Simulation summary

## Fe(SO4)2 (P-1, triclinic)
r²SCAN+rVV10 results
NN S–O separation: 1.43 Å
NN Fe–O separation: 1.90 Å

## K2ThBr8 (C2/m, monoclinic)
r²SCAN+rVV10 shifted to the HSE06 gap results
ideal solar cell efficiency η (thickness L = 0.5 μm, direct absorption): 0.7 %

## Cu3POSe3 (Cm), Mg on Cu's site, site 4b at 0.17 0.28 0.59
DFT-HSE06 results
charge-state transition level (1+/1-) referenced to the VBM: 0.93 eV
charge-state transition level (1+/1-) under the CBM: 0.34 eV

## Cu2GeS3 (Imm2)
DFT-r2SCAN results
rms displacement of S along the a axis at 298 K: 0.094 Å
u_rms(S) along b at 298 K: 0.088 Å
rms displacement of S along c at 298 K: 0.090 Å

## Cu3AuZn2 (C2/c, monoclinic)
DFT-r2SCAN results
gold electric field gradient (V_zz): 9.40 ×10²¹ V/m²
(V_xx − V_yy)/V_zz at the Au site: 0.05
size of the Au NMR quadrupolar coupling C_Q: 124 MHz
highest NQR transition frequency for Au: 62.2 MHz

## Cu2IrS4 (Imma, orthorhombic), iridium-193 Mössbauer spectra
DFT-r2SCAN results
quadrupolar splitting for Ir: -2.37 mm/s
iridium electric field gradient (V_zz): -14.3 ×10²¹ V/m²
(V_xx − V_yy)/V_zz at the Ir site: 0.69

## PtAu6In (Amm2)
DFT-r2SCAN results
platinum electric field gradient (V_zz): 5.02 ×10²¹ V/m²
(V_xx − V_yy)/V_zz at the Pt site: 0.49

## BiIrS (P21/c, monoclinic)
DFT-r2SCAN results
iridium electric field gradient (V_zz): -6.56 ×10²¹ V/m²
(V_xx − V_yy)/V_zz at the Ir site: 0.65